Calculations on Sn on W's site beside an adatom of H in free-standing monolayer 2H-WS2 with HSE06 (remark: the same atoms are lower as another defect; a lower bound, as the guest's own compounds aren't counted; not checked against measurements) yield a formation energy when neutral (W-rich, with Sn from α-Sn and H from H2 gas) of 5.89 eV and a formation energy when neutral (S-rich, with Sn from α-Sn and H from H2 gas) of 3.15 eV.
Calculations on In_Se in free-standing monolayer 1T-PtSe₂ with rev-vdW-DF2 (remark: depends on the cell's size; not checked against measurements) yield a formation energy when neutral (from solid In and solid Se) of 1.57 eV.